DFT results

1. tetragonal TiZrGe (space group No. 139): GGA-PBEsol E_f -0.54 eV/atom
2. rhombohedral LiNi2IO6 (space group No. 146): r²SCAN E_f -1.04 eV/atom
3. tetragonal RuPt2AgAl2 (space group No. 115): mBEEF E_f -0.28 eV/atom
4. monoclinic Li2AlGaI8 (space group No. 5): LDA (remark: doubtful: it includes the strain energy of another functional's geometry) E_f -1.10 eV/atom
5. tetragonal K4Sr4AsPBi2 (space group No. 107): optB88-vdW (remark: doubtful: it includes the strain energy of another functional's geometry) E_f -0.78 eV/atom
6. Hf2ZnN (space group P63/mmc): r²SCAN E_f -1.04 eV/atom
7. orthorhombic Au2GeTe3 (space group No. 36): rVV10 (remark: doubtful: the cells may differ in a second way, such as a distortion that only some of them made, so their differences needn't come from the stated change) E_f 0.04 eV/atom
8. orthorhombic Ta5MoN6 (space group No. 44): PET-MAD-S 1.6 (machine-learned potential) E_f -1.19 eV/atom
9. orthorhombic ordered Ta0.5Nb0.5F4 (space group No. 65): optB86b-vdW E_f -3.00 eV/atom
10. tetragonal CdHgZn2Se4 (space group No. 111): MACE-MPA-0+D3(BJ) (machine-learned potential) E_f -0.52 eV/atom
11. tetragonal BaNbNO2 (space group No. 99): rSCAN (remark: doubtful: it includes the strain energy of another functional's geometry) E_f -2.53 eV/atom
12. monoclinic Rb2In2As2O (space group No. 12): LDA (remark: doubtful: it includes the strain energy of another functional's geometry) E_f -0.82 eV/atom
13. orthorhombic PbHg4S5 (space group No. 44): r2SCAN+rVV10 (remark: doubtful: it includes the strain energy of another functional's geometry) E_f -0.28 eV/atom
14. orthorhombic Mg2La3Sn (space group No. 65): GGA-PBEsol E_f -0.35 eV/atom
15. trigonal HfMo4Se9Te (space group No. 156): PET-MAD-S 1.6 (machine-learned potential) (remark: doubtful: it includes the strain energy of another functional's geometry) E_f -0.60 eV/atom
16. tetragonal HfAlC2 (space group No. 123): RPA@r2SCAN E_f -0.15 eV/atom
17. cubic TiAuNiAl (space group No. 216): optB88-vdW E_f -0.49 eV/atom
18. Ta2Ru3IrAl2 (space group P4mm): r²SCAN E_f -0.73 eV/atom
19. tetragonal MoGeSi (space group No. 107): GGA-PBEsol E_f -0.40 eV/atom
20. Mg4ZnO5 (space group I4/m): LDA (remark: doubtful: it includes the strain energy of another functional's geometry) E_f -2.83 eV/atom
21. Al5As4Sb (space group I-4): GGA-PBEsol E_f -0.36 eV/atom
22. orthorhombic CsKMg2SbAs (space group No. 44): LDA E_f -0.67 eV/atom
23. rhombohedral CsLi2P (space group No. 166): LDA (remark: doubtful: it includes the strain energy of another functional's geometry) E_f -0.58 eV/atom
24. orthorhombic Nb3W5 (space group No. 25): AM05 E_f 0.07 eV/atom
25. monoclinic BaZrAsPO8 (space group No. 8): rev-vdW-DF2 (remark: doubtful: it includes the strain energy of another functional's geometry) E_f -2.65 eV/atom
26. tetragonal Hf4Sb3AsBi4 (space group No. 107): optB88-vdW E_f -0.09 eV/atom
27. monoclinic YNaS2 (space group No. 10): GGA-PBEsol E_f -1.84 eV/atom
28. tetragonal Au2MgSiTe4 (space group No. 82): HSE E_f -0.31 eV/atom
29. tetragonal SrPt2GeAl (space group No. 119): MS0 E_f -0.93 eV/atom
30. rhombohedral In2Ga3P3As2 (space group No. 160): GGA-PBEsol E_f -0.26 eV/atom
31. trigonal Sr2Zn3 (space group No. 164): vdW-DF-cx E_f -0.12 eV/atom
32. tetragonal TaNbRu4Pt2 (space group No. 139): LDA (remark: doubtful: it includes the strain energy of another functional's geometry) E_f -0.43 eV/atom